Crystal & Symmetry & System & Functional & E$_{vac}$ − E$_{F}$ [eV] \\
\hline
orthorhombic TaCo$_{5}$ intermetallic & Cmmm & (1 0 0) facet, 5.3 Å film & DFT (PBEsol) & 4.69 \\
tetragonal Ba$_{2}$SrGa intermetallic & P4/mmm & (1 1 0) facet, 5.8 Å film & HSE06 hybrid DFT & 2.52 \\
RuAl6Si2 & P-62m & (10-10) surface, 17.5 Å film & MS1 & 3.79 \\
hexagonal MnGe (manganese monogermanide) & P6/mmm & (10$\bar{1}$0) facet, 15.9 Å film & r²SCAN+rVV10 & 4.52 \\